Calculated properties

Hf3NbCN2 (Imm2), neutral Hf monovacancy (site 2 of 3), periodic cell with 35 atoms
functional: DFT (PBEsol)
average DOS within approximately ±0.4 eV of the Fermi level: 0.435 states/eV per atom

CrWB8 (Pmmm)
functional: r2SCAN meta-GGA
average DOS within approximately ±0.4 eV of the Fermi level: 0.119 states/eV per atom
alloy formation enthalpy from the Pnnm parent compounds CrB4 and WB4: 20.57 meV atom⁻¹

BaSrAl4 (F-43m)
functional: r2SCAN meta-GGA
average DOS within approximately ±0.4 eV of the Fermi level: 0.472 states/eV per atom

Ba4RhP (P-1)
functional: optPBE-vdW
average DOS within approximately ±0.4 eV of the Fermi level: 0.680 states/eV per atom

La6IrCoPt2 (R3)
functional: DFT (PBEsol)
average DOS within approximately ±0.4 eV of the Fermi level: 0.781 states/eV per atom

Ta2TiO6 (P42/mnm)
functional: r2SCAN+rVV10
average DOS within approximately ±0.4 eV of the Fermi level: 0.392 states/eV per atom
spin polarization around the Fermi energy: 42.35 %
largest local magnetic moment (spin contribution): 0.916 μ_B

Ti3GaC (Cmmm), neutral Ti monovacancy (site 3 of 3), periodic cell with 30 atoms
functional: AM05
average DOS within approximately ±0.4 eV of the Fermi level: 0.704 states/eV per atom

YRu2Ge2 (I4/mmm), Sb-for-Ge substitution, on 1 of 10 sublattice sites
functional: r2SCAN+SOC
average DOS within approximately ±0.4 eV of the Fermi level: 0.478 states/eV per atom

Hf6PdIn2 (P-62m), neutral In-on-Hf antisite (13-fold site), 27-atom cell
functional: r2SCAN meta-GGA
average DOS within approximately ±0.4 eV of the Fermi level: 0.744 states/eV per atom

AuAg2GeSe4 (I-4), Cd substituting for Ag (site 2 of 2), 1 in 8
functional: AM05
average DOS within approximately ±0.4 eV of the Fermi level: 0.467 states/eV per atom

TaMo2N3 (P-31m)
functional: DFT (PBEsol)
average DOS within approximately ±0.4 eV of the Fermi level: 0.413 states/eV per atom

L21 MnCo2Al, Zn-for-Mn substitution, on 1 of 8 sublattice sites
functional: optB88-vdW
average DOS within approximately ±0.4 eV of the Fermi level: 0.795 states/eV per atom
spin polarization around the Fermi energy: 49.26 %
M_tot per cell: 28.03 μ_B
largest local magnetic moment (spin contribution): 2.685 μ_B

Hf5Se7Te3 (P3m1), Sn-for-Hf substitution (site 5 of 5), on 1 of 15 sublattice sites
functional: DFT-LDA
average DOS within approximately ±0.4 eV of the Fermi level: 0.247 states/eV per atom

Ni6CuIn5 (P-6m2), Co-for-Ni substitution, on 1 of 18 sublattice sites
functional: HSE06 hybrid DFT
average DOS within approximately ±0.4 eV of the Fermi level: 0.339 states/eV per atom

MgAg2Zn (Fm-3m), Au-for-Mg substitution, on 1 of 8 sublattice sites
functional: r2SCAN meta-GGA
average DOS within approximately ±0.4 eV of the Fermi level: 0.274 states/eV per atom

D022 VPd3 (I4/mmm), Mo substituting for V, 20% Mo
functional: DFT (PBEsol)
average DOS within approximately ±0.4 eV of the Fermi level: 0.860 states/eV per atom
spin polarization around the Fermi energy: 19.81 %
M_tot per cell: 2.247 μ_B
largest local magnetic moment (spin contribution): 0.571 μ_B